First-principles data

We ran r2SCAN+SOC on LaRu$_{2}$Ga$_{2}$B [No. 123] and found that its density of states within about 0.4 eV of the Fermi energy is 0.318 states/eV per atom. We ran MACE-MPA-0+D3(BJ) (machine-learned potential) on Au$_{\mathrm{Ga}}$ (site 1 of 2) in monoclinic digallium trisulfide (sublattice concentration 1/24) and found that its substitution energy is 3.18 eV. When C$_{\mathrm{O}}$ in scheelite-type lutetium vanadate (sublattice concentration 1/16) is calculated with r²SCAN, the cell spin magnetic moment is 2 Bohr magnetons. We ran HSEsol on HfSi$_{2}$C$_{3}$ [No. 44] and found that its calculated bandgap is 1.18 eV. When MnFeAl$_{2}$ [No. 63] is calculated with GGA-PBEsol, the calculated bandgap is 0.00 eV. When Bi$_{\mathrm{Pb}}$ in La$_{3}$PbC [No. 166] (sublattice concentration 1/7) is calculated with HISS, the density of states within about 0.4 eV of the Fermi energy is 0.441 states/eV per atom. When a (1 0 0) slab of YAuCuSi$_{2}$ [No. 119] (thickness t = 8.1 Å) is calculated with GGA-PBEsol, the calculated bandgap is 0.00 eV. When Zn$_{\mathrm{Cd}}$ in Ba$_{2}$CdH$_{6}$ [No. 139] (sublattice concentration 1/5) is calculated with HISS, the calculated maximum gap around the Fermi energy is 2.796 eV and the calculated occupied-unoccupied gap is 2.796 eV. When Ge$_{6}$SiC [No. 8] is calculated with r²SCAN, the shortest interatomic distance is 2.020 angstrom. When W$_{\mathrm{Hf}}$ (14-fold site) in Hf$_{4}$NiGe$_{4}$ [No. 12] (sublattice concentration 1/12) is calculated with GGA-PBEsol, the density of states within about 0.4 eV of the Fermi energy is 0.420 states/eV per atom. When a (1 0 0) slab of Pt$_{4}$Cu$_{5}$ [No. 139] (thickness t = 15.8 Å) is calculated with HSE, the vacuum work function is 4.71 eV. We ran r²SCAN on As$_{\mathrm{Si}}$ (4-fold site) in Ba$_{2}$MgAu$_{4}$Si$_{3}$ [No. 115] (sublattice concentration 1/12) and found that its density of states within about 0.4 eV of the Fermi energy is 0.402 states/eV per atom. When a (1 0 0) slab of BaCu$_{2}$Sb$_{2}$ [No. 129] (thickness t = 6.9 Å) is calculated with LDA, the density of states within about 0.2 eV of the Fermi energy is 0.466 states/eV per atom. We ran HSE on a (1 1 0) slab of cadmium silicon diphosphide (CdSiP$_{2}$) [No. 122] (thickness t = 6.0 Å) and found that its E$_{vac}$ − E$_{CBM}$ is 4.53 eV. We ran r²SCAN on a (0 1 0) slab of LaNb$_{2}$O$_{6}$ [No. 12] (thickness t = 8.1 Å) and found that its ⟨d$_{NN}$⟩ is 1.966 angstrom, its film thickness (nucleus to nucleus) is 6.676 angstrom and its shortest interatomic distance is 1.796 angstrom. We ran PBEsol+D3 on a (0 0 1) slab of BaMg$_{2}$Au [No. 63] (thickness t = 8.4 Å) (remark: doubtful: it includes the strain energy of another functional's geometry) and found that its γ$_{surf}$ is 0.97 J m⁻². We ran OFR2 on Ru$_{2}$P$_{3}$N [No. 6] and found that its V/N is 13.0 A^3/atom. When neutral V$_{\mathrm{Pt}}$ in Y$_{4}$PtSe$_{2}$S [No. 10] (32-atom cell, μ$_{i}$ = μ$_{i}$(pure element)) is calculated with LDA (remark: doubtful: it includes the strain energy of another functional's geometry), the energy of formation is 2.71 eV. When neutral S$_{\mathrm{Te}}$ (site 2 of 3) in ordered Bi$_{2}$S$_{1.5}$Te$_{1.5}$ [No. 8] (30-atom cell, μ$_{i}$ = μ$_{i}$(pure element)) is calculated with PBEsol+D3(BJ) (remark: doubtful: it includes the strain energy of another functional's geometry), the energy of formation is -0.25 eV. We ran r2SCAN+rVV10 on neutral V$_{\mathrm{Ni}}$ (site 1 of 2) in Fr$_{2}$Ni$_{3}$S$_{4}$ [No. 69] (36 atoms/cell) and found that its calculated maximum gap around the Fermi energy is 0.625 eV and its calculated occupied-unoccupied gap is 0.209 eV. We ran HSE12s on a (0 0 1) slab of CrCuAl [No. 129] (thickness t = 8.4 Å) and found that its density of states within about 0.2 eV of the Fermi energy is 0.390 states/eV per atom. We ran WC on neutral V$_{\mathrm{Cu}}$ in Pt$_{2}$CuZn [No. 166] (36-atom cell, μ$_{i}$ = μ$_{i}$(pure element)) (remark: doubtful: it includes the strain energy of another functional's geometry) and found that its energy of formation is 1.29 eV. We ran r2SCAN+SOC on a (0 1 0) slab of BaSbAs [No. 11] (thickness t = 4.3 Å) (remark: doubtful: it includes the strain energy of another functional's geometry) and found that its γ$_{surf}$ is 0.47 J m⁻². When Ga$_{\mathrm{Zn}}$ in La$_{2}$FeZnC [No. 123] (sublattice concentration 1/6) is calculated with GGA-PBEsol (remark: doubtful), the spin polarisation near the Fermi level is -3.70 %.